{"compound": "Zr4Si3Ge", "space_group": "P2/m", "method": "PET-MAD-S 1.6 (machine-learned potential)", "volume per atom [A^3/atom]": 19}
{"compound": "Ge₅C", "space_group": "P2/m", "method": "DFT (LDA)", "remark": "doubtful: it includes the strain energy of another functional's geometry", "formation energy per atom [eV per atom]": 0.4}
{"compound": "SnSTe", "space_group": "P6₃mc", "method": "r2SCAN+D3(BJ)", "density [g/cm3]": 5.856, "⟨dNN⟩ [angstrom]": 2.780, "a-axis lattice constant [angstrom]": 3.745, "unit-cell parameter c [angstrom]": 13.00, "mean bond length between the Sn site and its 6 nearest neighbours [angstrom]": 2.842}
{"compound": "monoclinic GaAlO₃", "method": "DFT-PBEsol", "a-axis lattice constant [angstrom]": 12.02, "lattice constant b [angstrom]": 2.963, "unit-cell parameter c [angstrom]": 5.728, "density [g/cm3]": 4.859, "⟨dNN⟩ [angstrom]": 1.847, "conventional-cell β [°]": 104.2}